At the PBE+D3(BJ) level, the Pt_i^{0} defect in platinum telluride (PtTe2) [P-3m1] (27-atom cell, Te-rich growth conditions) (remark: doubtful) shows a formation energy E_f of 2.3 eV. According to MACE-MPA-0 (machine-learned potential), LiCs2SbCl6 [P4/mmm] has a volume of 32 A^3/atom. At the DFT-PBEsol level, the (100) facet of nickel palladium germanide (NiPdGe2) [Pmn21] (d_slab = 7.0 Å) shows a N(E) within ~0.2 eV of E_F of 0.455 states/eV per atom. According to DFT-PBE, the (110) surface of CuSn4 [Ccce] (5.7 Å film) has a WF of 4.2 eV. According to rev-vdW-DF2, a sheet of MoPI [P63mc] (2 layers) (remark: doubtful) has a WF of 3.6 eV. At the DFT-PBE level, a two-dimensional crystal of Ge3H shows an ionization potential of 4.3 eV. According to DFT-PBE, Si2GeSn [Pmma] has a N(E) within ~0.2 eV of E_F of 0.095 states/eV per atom. According to GFN1-xTB (tight binding), Ti3CN2 [P21/m] has a G_Hill of 114.1 GPa, an aggregate Young's modulus Y (VRH) of 296.0 GPa and a Poisson's ratio ν_H in the Hill approximation of 0.298. According to PBE0@PBE, the (0001) facet of hexagonal GeO2 (d_slab = 9.6 Å) has a conduction band minimum below the vacuum level of 4.0 eV. According to PBE+D3(BJ), SbVC2 [R3m] has a lowest zone-centre optic mode frequency (negative when imaginary) of 92.44 cm^-1. At the DFT-PBEsol level, a two-dimensional crystal of SnGeTe2 shows an a-axis lattice constant of 4.324 Å, a lattice parameter b of 4.408 Å, a mean nearest-neighbour (NN) spacing of 2.788 Å, a thickness t measured between outermost atomic centres of 3.034 Å and an avg. distance from Te to its 3 NNs of 2.905 Å. At the rev-vdW-DF2 level, a two-dimensional crystal of PbC2O4 [P-1] (1 ML) shows a mean nearest-neighbour (NN) spacing of 1.420 Å, a thickness t measured between outermost atomic centres of 3.474 Å, an a-axis lattice constant of 5.650 Å and a lattice parameter b of 7.256 Å. At the BLYP level, the (11-20) facet of scandium aluminum nitride (ScAlN2) [R-3m] (d_slab = 9.1 Å) (remark: doubtful: it includes the strain energy of another functional's geometry) shows a γ_surf of 2.3 J/m2. At the DFT-PBE level, the (110) facet of platinum nickel silicide (PtNiSi) [F-43m] (d_slab = 3.9 Å) shows a mean nearest-neighbour (NN) spacing of 2.372 Å, a slab thickness d between the centres of the outermost atoms of 1.996 Å and a shortest interatomic contact of 2.362 Å. When TiN (Fm-3m) is measured, the work function is 4.6 eV. At the DFT-PBEsol level, the (110) surface of rock-salt TiN [Fm-3m] (5.9 Å film) shows a WF of 3.3 eV. At the DFT-PBEsol level, intermetallic Ti3NbCo8 [P-4m2] shows an a-axis lattice constant of 4.656 Å, a unit-cell parameter c of 6.586 Å, a ρ_calc of 8.232 g/cm^3, a mean nearest-neighbour (NN) spacing of 2.452 Å and an avg. distance from Nb to its 16 NNs of 2.767 Å. At the revPBE level, CoCu2 [P-3m1] shows a lowest zone-centre optic mode frequency (negative when imaginary) of 92.99 cm^-1. Experimentally, bulk SnSb (phase not stated) has a band gap of 0 eV (a metal, no gap). According to DFT-r2SCAN, the (100) facet of tin antimonide (SnSb) [I-4m2] (d_slab = 8.9 Å) has a calculated band gap E_g of 0.0 eV. At the DFT-r2SCAN level, the (111) facet of barium silicide (Ba2Si) [Fm-3m] (d_slab = 13.9 Å) shows a mean nearest-neighbour (NN) spacing of 3.477 Å, a slab thickness d between the centres of the outermost atoms of 11.74 Å and a shortest interatomic contact of 3.463 Å. At the DFT (LDA) level, Sn substituting for In in InAlGaBP4 [Pm] (1 in 4) shows a calculated E_LUMO − E_HOMO of 0.000 eV. According to PBE+D3(BJ), a two-dimensional crystal of vanadium tin sulfide (VSn2S6) [C2/m] (1 ML) has a N(E) within ~0.2 eV of E_F of 0.361 states/eV per atom, a spin polarisation of the electronic states near the Fermi level of 97.26 % and a largest on-site spin moment of 0.984 Bohr magnetons. At the DFT (LDA) level, the (100) facet of intermetallic Ag2NiSn [P4/nmm] (d_slab = 8.4 Å) shows a N(E) within ~0.2 eV of E_F of 0.450 states/eV per atom. At the PET-OMat-S (machine-learned potential) level, the (010) facet of manganese vanadium phosphide (MnVP2) [Pmn21] (d_slab = 10.6 Å) shows a γ_surf of 2.4 J/m2. According to MACE-MPA-0 (machine-learned potential), intermetallic Li4Ag2InBi [R3m] has a G_Hill of 13.78 GPa, an aggregate Young's modulus Y (VRH) of 36.60 GPa, a single-crystal elastic constant C11 of 71.85 GPa, a single-crystal elastic constant C12 of 23.08 GPa, a single-crystal elastic constant C13 of 13.23 GPa and a single-crystal elastic constant C33 of 75.82 GPa.